InGaZnO4 (amorphous), one N2 molecule, most favorable site in one cell, center to nearest glass atom 2.47 Å before insertion, shortest contact after insertion 2.47 Å for N–Zn, no thermal motion / r2SCAN+rVV10 (remark: a learned potential made the glass) / net charge of the molecule from Bader analysis -0.11 e / intramolecular bond distance 1.116 Å / maximum atomic displacement of the glass 0.24 Å / glass-network distortion energy ΔE_dist 0.16 eV
TiSi2O6 (amorphous), one NO molecule, most favorable site in one cell, center to nearest glass atom 2.58 Å before insertion, shortest contact after insertion 2.45 Å for N–Ti, no thermal motion / r2SCAN+rVV10 (remark: a learned potential made the glass; the search can miss sites where the gas takes an electron or reacts) / net charge of the molecule from Bader analysis -0.01 e / molecular spin population as a fraction of that of the isolated molecule 0.92 / intramolecular bond distance 1.160 Å / maximum atomic displacement of the glass 0.14 Å / glass-network distortion energy ΔE_dist 0.11 eV
glassy SiO_x at x = 1.75 (Si40O70 structural model), one NH3 molecule, most favorable site in one cell, center to nearest glass atom 2.69 Å before insertion, shortest contact after insertion 2.46 Å for N–Si, no thermal motion / r2SCAN+rVV10 (remark: the glass is a bond-switching model) / net charge of the molecule from Bader analysis 0.08 e / longest intramolecular bond length 1.022 Å / maximum atomic displacement of the glass 0.16 Å / glass-network distortion energy ΔE_dist 0.24 eV
Si4O5N2 (amorphous), one H2O molecule, at one cell's bottleneck, in a ring of 7 Si, 3 N and 4 O atoms, centred 2.07 Å from the nearest atom of the undisturbed glass, closest contact H to O 1.73 Å, at the transition state / r2SCAN+rVV10 (remark: a learned potential made the glass; for the intact gas, which may also react with the glass; a lower path may be missing) / net charge of the molecule from Bader analysis -0.04 e / longest intramolecular bond length 0.975 Å / maximum atomic displacement of the glass 0.27 Å / glass-network distortion energy ΔE_dist 1.15 eV